Calculations on Pb5S4Te (No. 166) with DFT-r2SCAN yield a ΔHf of -0.64 eV per atom.
Calculations on Zn3PbSe3Te (No. 160) with PET-OMAD-S (machine-learned potential) yield a ΔHf of -0.47 eV per atom.
Calculations on WNbSeTe3 (No. 156) with r²SCAN+rVV10 yield a ΔHf of -0.42 eV per atom.
Calculations on Ga2Fe2S5 (No. 164) with DFT (LDA) (remark: not the ground state; doubtful: it includes the strain energy of another functional's geometry) yield a ΔHf of -0.46 eV per atom.
With DFT-r2SCAN, we obtain for AgAuZr2 (No. 123) a ΔHf of -0.26 eV per atom.
With MACE-MPA-0 (machine-learned potential), we obtain for TaTi3Si2Ge2 (Pmmm) a ΔHf of -0.40 eV per atom.
Calculations on FrCsRhF5 (Pmmm) with DFT-HSE06 yield a ΔHf of -2.40 eV per atom.
Calculations on BeZnGe2Bi4 (No. 82) with DFT-r2SCAN yield a ΔHf of 0.18 eV per atom.
With DFT-r2SCAN, we obtain for HfLiNi (I4mm) a ΔHf of -0.03 eV per atom.
Calculations on GaInSc2N4 (No. 6) with DFT-r2SCAN yield a ΔHf of -1.10 eV per atom.
With r²SCAN+D3(BJ), we obtain for NbTa2S6 (No. 8) a ΔHf of -1.28 eV per atom.
With DFT-HSE06, we obtain for Mg3Ta2NbN6 (C2/m) (remark: doubtful: it includes the strain energy of another functional's geometry) a ΔHf of -1.12 eV per atom.
With DFT-HSE06, we obtain for Bi2Sc3S (No. 71) a ΔHf of -1.16 eV per atom.
With DFT-r2SCAN, we obtain for Ga3InN2As2 (No. 160) a ΔHf of -0.01 eV per atom.
Calculations on ZnSr3RbPAs2 (No. 25) with mBEEF yield a ΔHf of -0.76 eV per atom.
With DFT-PBEsol, we obtain for Pb2SiGe3 (No. 156) a ΔHf of 0.29 eV per atom.
With DFT-HSE06, we obtain for IrTi3Hf2 (No. 166) a ΔHf of -0.46 eV per atom.
Calculations on CaSi2Al2 (No. 129) with PET-OMat-S (machine-learned potential) yield a ΔHf of -0.17 eV per atom.
Calculations on RhLaAsO (No. 129) with DFT-PBEsol yield a ΔHf of -2.01 eV per atom.
With DFT-HSE06, we obtain for AgCuAu2Ba4As4 (No. 44) a ΔHf of -0.98 eV per atom.
Calculations on SrBaSTe (No. 160) with optPBE-vdW yield a ΔHf of -2.07 eV per atom.
Calculations on TiRuPt (P63/mmc) with RPA@r²SCAN yield a ΔHf of -0.65 eV per atom.
With WC, we obtain for Pt2CuAl (P4/mmm) (remark: doubtful: it includes the strain energy of another functional's geometry) a ΔHf of -0.71 eV per atom.
Calculations on PdBi2 (No. 225) with DFT-HSE06 (remark: doubtful: it includes the strain energy of another functional's geometry) yield a ΔHf of -0.35 eV per atom.
Calculations on CaSrBa2S4 (No. 10) with DFT (LDA) (remark: doubtful: it includes the strain energy of another functional's geometry) yield a ΔHf of -2.23 eV per atom.
With DFT (LDA), we obtain for AgCu4Au (No. 216) a ΔHf of 0.03 eV per atom.
Calculations on YAuAgIn (F-43m) with DFT-PBEsol yield a ΔHf of -0.59 eV per atom.
Calculations on Ba6S5 (No. 12) with DFT-PBEsol yield a ΔHf of -1.93 eV per atom.
Calculations on Ti2W5Ta (No. 139) with DFT-r2SCAN yield a ΔHf of -0.01 eV per atom.
With r²SCAN+D3(BJ)-ATM, we obtain for Sn2Ir2Cd (No. 164) a ΔHf of -0.17 eV per atom.
With DFT-PBEsol, we obtain for LiNaK2S2 (No. 115) a ΔHf of -1.15 eV per atom.
With SCAN+rVV10, we obtain for CuNiMg2 (No. 225) a ΔHf of -0.13 eV per atom.